- alpha-Al2O3 [R-3c], Si on Al's site next to a vacancy of Al, charge +1, spin 3/2, about C3 symmetry: HSE06 (remark: the ground state is unsure) net spin on all the Al atoms -0.04 electrons, net spin on all the O atoms 3.04 electrons, net spin on all the Si atoms 0.00 electrons
- 2H-AlN, C in an interstitial position (Cᵢ), Q = +1, S = 1/2, point group ~Cs: PBEsol on HSE06 geometries net spin on all the Al atoms 0.18 electrons, net spin on all the C atoms 0.28 electrons, net spin on all the N atoms 0.54 electrons